* sublimation Cu3(C5ClF6N2)3(s) → Cu3(C5ClF6N2)3(g) (C5ClF6N2 has SMILES FC(F)(F)c1n[n-]c(C(F)(F)F)c1Cl), molecular crystal, P-1, Z = 2 (primitive cell), ordered model of the disordered structure: rev-vdW-DF2 (remark: this method missed its lab check on differences between like compounds; this functional's sublimation energies depend on the pseudopotentials) E_sub (no ZPE or thermal corrections) 170.9 kJ mol⁻¹, sublimation enthalpy at 298 K from the static energy with a −2RT correction 165.9 kJ mol⁻¹, negative of the intermolecular lattice energy 175.7 kJ mol⁻¹, molecular relaxation energy (gas-phase minimum minus isolated molecule at its crystal geometry) -4.8 kJ mol⁻¹
* sublimation Al6(C3H7N)6H6(s) → Al6(C3H7N)6H6(g) (C3H7N has SMILES CC(C)[N-2]), molecular solid crystallizing in P-1, primitive cell containing 4 formula units: rev-vdW-DF2 (remark: this method missed its lab check on differences between like compounds; this functional's sublimation energies depend on the pseudopotentials) E_sub (no ZPE or thermal corrections) 150.0 kJ mol⁻¹, sublimation enthalpy at 298 K from the static energy with a −2RT correction 145.0 kJ mol⁻¹, negative of the intermolecular lattice energy 154.4 kJ mol⁻¹, molecular relaxation energy (gas-phase minimum minus isolated molecule at its crystal geometry) -4.4 kJ mol⁻¹
* sublimation of crystalline W4Cl16S4 as intact molecules, molecular solid crystallizing in P21/c, primitive cell containing 2 formula units: r2SCAN+rVV10//rev-vdW-DF2 (remark: the same calculation in rev-vdW-DF2 missed its lab check on differences between like compounds) E_sub (no ZPE or thermal corrections) 254.6 kJ mol⁻¹, ΔH_sub(298 K) 249.2 kJ mol⁻¹
* solid C13H36Si4 (SMILES C[Si](C)(C)C([Si](C)(C)C)([Si](C)(C)C)[Si](C)(C)C), molecular solid, space group P213, 4 formula units in the primitive cell: PBE0-D4//rev-vdW-DF2 (remark: the same calculation in rev-vdW-DF2 missed its lab check on differences between like compounds) E_sub (no ZPE or thermal corrections) 92.5 kJ mol⁻¹, ΔH_sub(298 K) 87.8 kJ mol⁻¹, ΔE_disp (D4 part of the static sublimation energy) 105.3 kJ mol⁻¹
* solid W(C12H18)(CO)3 (C12H18 has SMILES Cc1c(C)c(C)c(C)c(C)c1C), molecular crystal, space group Pbca, 8 formula units per primitive cell, hypothetical packing copied from the Cr analogue: PBE0-D4//rev-vdW-DF2 (remark: the same calculation in rev-vdW-DF2 missed its lab check on differences between like compounds) E_sub (no ZPE or thermal corrections) 119.0 kJ mol⁻¹, sublimation enthalpy at 298 K from the static energy with a −2RT correction 114.0 kJ mol⁻¹, ΔE_disp (D4 part of the static sublimation energy) 109.2 kJ mol⁻¹
* solid Co(nbd)(C5H5), molecular crystal, space group C2/c, 8 formula units per primitive cell, an ordered model of a disordered crystal: r2SCAN+rVV10//rev-vdW-DF2 (remark: the same calculation in rev-vdW-DF2 missed its lab check on differences between like compounds) E_sub (no ZPE or thermal corrections) 92.6 kJ mol⁻¹, sublimation enthalpy at 298 K from the static energy with a −2RT correction 87.7 kJ mol⁻¹
* solid C3H9NOSi (SMILES CC(C)=NO[SiH3]), molecular solid crystallizing in P21/c, primitive cell containing 4 formula units: rev-vdW-DF2 (remark: this method missed its lab check on differences between like compounds; this functional's sublimation energies depend on the pseudopotentials) E_sub (no ZPE or thermal corrections) 66.4 kJ mol⁻¹, ΔH_sub(298 K) 60.8 kJ mol⁻¹, negative of the intermolecular lattice energy 69.0 kJ mol⁻¹, molecular relaxation energy (gas-phase minimum minus isolated molecule at its crystal geometry) -2.6 kJ mol⁻¹
* sublimation 1/4 Zn4(dmae)4(Me)4(s) → ZnC5H13NO(g), molecular solid crystallizing in P42/n, primitive cell containing 2 formula units: PBE0-D4//rev-vdW-DF2 (remark: the same calculation in rev-vdW-DF2 missed its lab check on differences between like compounds) E_sub (no ZPE or thermal corrections) 131.9 kJ mol⁻¹, ΔH_sub(298 K) 127.1 kJ mol⁻¹
* solid Pt(acac)2, molecular crystal, space group P-1, 1 formula unit per primitive cell: rev-vdW-DF2 (remark: this method missed its lab check on differences between like compounds; this functional's sublimation energies depend on the pseudopotentials) E_sub (no ZPE or thermal corrections) 128.9 kJ mol⁻¹, ΔH_sub(298 K) 123.8 kJ mol⁻¹, negative of the intermolecular lattice energy 135.5 kJ mol⁻¹, molecular relaxation energy (gas-phase minimum minus isolated molecule at its crystal geometry) -6.6 kJ mol⁻¹
* solid Mo(C6H9N2O)2O2 (C6H9N2O has SMILES CC(C)([O-])n1cccn1), molecular crystal, space group Cc, 2 formula units per primitive cell: rev-vdW-DF2 (remark: this method missed its lab check on differences between like compounds; this functional's sublimation energies depend on the pseudopotentials) E_sub (no ZPE or thermal corrections) 154.2 kJ mol⁻¹, sublimation enthalpy at 298 K from the static energy with a −2RT correction 149.2 kJ mol⁻¹, negative of the intermolecular lattice energy 165.0 kJ mol⁻¹, molecular relaxation energy (gas-phase minimum minus isolated molecule at its crystal geometry) -10.8 kJ mol⁻¹
* solid Fe(C4H6)(CO)3 (C4H6 has SMILES C=CC=C), molecular crystal, space group P212121: r2SCAN-D4//rev-vdW-DF2 (remark: the same calculation in rev-vdW-DF2 missed its lab check on differences between like compounds) E_sub (no ZPE or thermal corrections) 68.8 kJ mol⁻¹, ΔH_sub(298 K) 63.4 kJ mol⁻¹, ΔE_disp (D4 part of the static sublimation energy) 38.9 kJ mol⁻¹
* solid Y(C5Me5)2(C6H8N) (C6H8N has SMILES Cc1ccc(C)[n-]1), molecular solid crystallizing in P21/c, primitive cell containing 4 formula units: r2SCAN+rVV10//rev-vdW-DF2 (remark: the same calculation in rev-vdW-DF2 missed its lab check on differences between like compounds) E_sub (no ZPE or thermal corrections) 157.3 kJ mol⁻¹, sublimation enthalpy at 298 K from the static energy with a −2RT correction 152.3 kJ mol⁻¹
* sublimation 1/4 Cu4(C3F5O2)4(s) → CuC3F5O2(g) (C3F5O2 has SMILES O=C([O-])C(F)(F)C(F)(F)F), molecular crystal, P-1, Z = 2 (primitive cell), ordered model of the disordered structure: r2SCAN-D4//rev-vdW-DF2 (remark: the same calculation in rev-vdW-DF2 missed its lab check on differences between like compounds; the crystal's bond lengths may be wrong, to judge by measurements) E_sub (no ZPE or thermal corrections) 287.1 kJ mol⁻¹, ΔH_sub(298 K) 279.9 kJ mol⁻¹
* solid Dy(iPr-guan)3, molecular solid crystallizing in P-1, primitive cell containing 2 formula units: r2SCAN+rVV10//rev-vdW-DF2 (remark: the same calculation in rev-vdW-DF2 missed its lab check on differences between like compounds) E_sub (no ZPE or thermal corrections) 159.4 kJ mol⁻¹, ΔH_sub(298 K) 156.1 kJ mol⁻¹
* sublimation 1/2 Cu2(C14H25N2O)2(s) → CuC14H25N2O(g) (C14H25N2O has SMILES COC(=NC1CCCCC1)[N-]C1CCCCC1), molecular solid crystallizing in P21/c, primitive cell containing 2 formula units: r2SCAN+rVV10//rev-vdW-DF2 (remark: the same calculation in rev-vdW-DF2 missed its lab check on differences between like compounds) E_sub (no ZPE or thermal corrections) 363.0 kJ mol⁻¹, ΔH_sub(298 K) 357.1 kJ mol⁻¹
* solid Mo(C10H16Si)(CO)3 (C10H16Si has SMILES Cc1ccc([Si](C)(C)C)cc1), molecular solid in P21/c, primitive cell of 4 formula units, assumed to pack like the corresponding chromium compound: rev-vdW-DF2 (remark: this method missed its lab check on differences between like compounds; this functional's sublimation energies depend on the pseudopotentials) E_sub (no ZPE or thermal corrections) 122.9 kJ mol⁻¹, sublimation enthalpy at 298 K from the static energy with a −2RT correction 118.0 kJ mol⁻¹, negative of the intermolecular lattice energy 126.8 kJ mol⁻¹, molecular relaxation energy (gas-phase minimum minus isolated molecule at its crystal geometry) -3.9 kJ mol⁻¹
* solid Ga2(C11H24Te2)Cl6 (C11H24Te2 has SMILES CC(C)(C)[Te]CCC[Te]C(C)(C)C), molecular solid crystallizing in P-1, primitive cell containing 2 formula units: r2SCAN-D4//rev-vdW-DF2 (remark: the same calculation in rev-vdW-DF2 missed its lab check on differences between like compounds) E_sub (no ZPE or thermal corrections) 182.7 kJ mol⁻¹, ΔH_sub(298 K) 177.2 kJ mol⁻¹, ΔE_disp (D4 part of the static sublimation energy) 92.3 kJ mol⁻¹
* solid C8H12Si (SMILES C=C[Si](C=C)(C=C)C=C), molecular crystal, space group Pbca, 8 formula units per primitive cell: rev-vdW-DF2 (remark: this method missed its lab check on differences between like compounds; this functional's sublimation energies depend on the pseudopotentials) E_sub (no ZPE or thermal corrections) 68.9 kJ mol⁻¹, ΔH_sub(298 K) 64.3 kJ mol⁻¹, negative of the intermolecular lattice energy 70.9 kJ mol⁻¹, molecular relaxation energy (gas-phase minimum minus isolated molecule at its crystal geometry) -2.0 kJ mol⁻¹
* solid Al(iPr-guan)3, molecular solid in P-1, primitive cell of 2 formula units, assumed to pack like the corresponding indium compound: r2SCAN-D4//rev-vdW-DF2 (remark: the same calculation in rev-vdW-DF2 missed its lab check on differences between like compounds) E_sub (no ZPE or thermal corrections) 130.4 kJ mol⁻¹, ΔH_sub(298 K) 126.9 kJ mol⁻¹, ΔE_disp (D4 part of the static sublimation energy) 97.1 kJ mol⁻¹
* solid Ir(acac)3, molecular crystal, space group P21/c, 4 formula units per primitive cell, hypothetical packing copied from the Cr analogue: PBE0-D4//rev-vdW-DF2 (remark: the same calculation in rev-vdW-DF2 missed its lab check on differences between like compounds) E_sub (no ZPE or thermal corrections) 135.5 kJ mol⁻¹, ΔH_sub(298 K) 128.6 kJ mol⁻¹, ΔE_disp (D4 part of the static sublimation energy) 142.3 kJ mol⁻¹
* sublimation Ga2(C8H15N2)2(Et)4(s) → Ga2(C8H15N2)2(Et)4(g) (C8H15N2 has SMILES CCC(C)N=C1CCC[N-]1), molecular solid in P21/c, primitive cell of 2 formula units, assumed to pack like the corresponding aluminum compound: rev-vdW-DF2 (remark: this method missed its lab check on differences between like compounds; this functional's sublimation energies depend on the pseudopotentials) E_sub (no ZPE or thermal corrections) 164.3 kJ mol⁻¹, ΔH_sub(298 K) 161.6 kJ mol⁻¹, negative of the intermolecular lattice energy 169.9 kJ mol⁻¹, molecular relaxation energy (gas-phase minimum minus isolated molecule at its crystal geometry) -5.5 kJ mol⁻¹
* sublimation 1/3 Zn3(C6H12NO)3(Me)3(s) → ZnC7H15NO(g) (C6H12NO has SMILES CC([O-])=NC(C)(C)C), molecular solid crystallizing in P-1, primitive cell containing 2 formula units: PBE0-D4//rev-vdW-DF2 (remark: the same calculation in rev-vdW-DF2 missed its lab check on differences between like compounds) E_sub (no ZPE or thermal corrections) 113.9 kJ mol⁻¹, sublimation enthalpy at 298 K from the static energy with a −2RT correction 108.9 kJ mol⁻¹
* solid Ba(C5Me5)2(C4H13N3) (C4H13N3 has SMILES NCCNCCN), molecular crystal, C2/c, Z = 4 (primitive cell), ordered model of the disordered structure: rev-vdW-DF2 (remark: this method missed its lab check on differences between like compounds; this functional's sublimation energies depend on the pseudopotentials) E_sub (no ZPE or thermal corrections) 174.1 kJ mol⁻¹, sublimation enthalpy at 298 K from the static energy with a −2RT correction 169.1 kJ mol⁻¹, negative of the intermolecular lattice energy 195.6 kJ mol⁻¹, molecular relaxation energy (gas-phase minimum minus isolated molecule at its crystal geometry) -21.5 kJ mol⁻¹
* sublimation of crystalline Al2Br6 as intact molecules, molecular solid crystallizing in P21/c, primitive cell containing 2 formula units: PBE0-D4//rev-vdW-DF2 (remark: the same calculation in rev-vdW-DF2 missed its lab check on differences between like compounds) E_sub (no ZPE or thermal corrections) 104.8 kJ mol⁻¹, ΔH_sub(298 K) 100.0 kJ mol⁻¹, ΔE_disp (D4 part of the static sublimation energy) 113.4 kJ mol⁻¹